First-principles data

According to RPBE, diffusion of the Si self-interstitial along the (103)[010] symmetric tilt grain boundary in C11b MoSi2 (remark: not checked against measurements) has a segregation energy from the same defect in bulk MoSi2 (negative if bound) of -0.28 eV.